Task: estimate the PBEsol result for Hf2CN (space group P63/mmc, No. 194).
Answer: mean density of states in a window of roughly ±0.2 eV centred on EF 0.343 states/eV per atom

Task: estimate the r2SCAN result for ordered Mg0.5Cd0.5O (space group R-3m, No. 166) ((0001) biaxial strain, ε = +2.4%).
Answer: volume per atom 11.6 Å³ per atom

Q: What does r2SCAN give for ordered Ga0.25Al0.75N (space group R3m, No. 160)?
A: The min. optical phonon freq. at Γ (imag. as negative) is 131.5 cm⁻¹, the isotropic average of the lattice thermal conductivity tensor at 300 K is 132.7 W/mK, the κL perpendicular to c at 300 K is 168.6 W/mK and the average κL at 300 K (isotopically pure) is 138.7 W/mK.

Task: estimate the r2SCAN result for Ga5PAsSb3 (space group R3m, No. 160) (+1% [11-20] uniaxial strain).
Answer: min. optical phonon freq. at Γ (imag. as negative) 37.33 cm⁻¹

Q: What does HSE06 give for Ba2Sr2Zn4Si3Ge (space group I4mm, No. 107)?
A: The calculated band gap is 0.00 eV.

Task: estimate the r2SCAN result for SrNiAgZn (space group R3m, No. 160).
Answer: min. optical phonon freq. at Γ (imag. as negative) 74.72 cm⁻¹

Q: What does PBEsol give for CaPbS2 (space group C2/m, No. 12)?
A: The hole eff. mass (directional harmonic avg.) is 0.534 m_e, the Voigt–Reuss–Hill shear modulus is 34.72 GPa, the aggregate Young's modulus Y (VRH) is 87.40 GPa, the VRH Poisson's ratio is 0.258 and the polycrystalline longitudinal sound velocity is 4.467 km/s.

Q: What does HSE06 give for ZrSi2Ge (space group I4/mmm, No. 139) (using the ZrGa2Ge cell parameters)?
A: The calculated band gap is 0.00 eV.